Computed values

orthorhombic Sr₂AuSn (Amm2, No. 38) | mBEEF | density of states within about 0.2 eV of the Fermi energy: 0.648 states/eV per atom | Fermi-surface average of v_F: 3.569 10⁵ m/s
cubic perovskite LaTiO₃, under an applied pressure of 4 GPa | hybrid DFT (HSE06) | density of states within about 0.2 eV of the Fermi energy: 0.234 states/eV per atom
trigonal K₂MoF₆ (P-3m1, No. 164) | DFT (r2SCAN) (remark: doubtful: the cells may be in different spin or electronic states, so their differences needn't come from the stated change) | density of states within about 0.2 eV of the Fermi energy: 0.848 states/eV per atom | spin polarization P close to the Fermi level: 100 % | maximum local spin moment: 1.736 μB
rhombohedral InGeSb (R3m, No. 160) | hybrid DFT (HSE06) | density of states within about 0.2 eV of the Fermi energy: 0.304 states/eV per atom | Fermi-surface average of v_F: 8.290 10⁵ m/s
tetragonal Hf₃Fe (P4/mmm, No. 123) | LDA+SOC | density of states within about 0.2 eV of the Fermi energy: 1.234 states/eV per atom | maximum local spin moment: 0.289 μB | magnitude of the largest atomic orbital magnetic moment: 0.009 μB
orthorhombic FeIrSe₃ (Cmc2₁, No. 36), using the FeCoSe₃ cell parameters | DFT (PBEsol) | density of states within about 0.2 eV of the Fermi energy: 0.360 states/eV per atom
fcc Ir (Fm-3m, No. 225) | SCAN | density of states within about 0.2 eV of the Fermi energy: 0.768 states/eV per atom | Fermi-surface average of v_F: 9.015 10⁵ m/s
hexagonal Nb₂Cu (P6₃/mmc, No. 194), under an applied pressure of 10 GPa | DFT (PBEsol) | density of states within about 0.2 eV of the Fermi energy: 0.855 states/eV per atom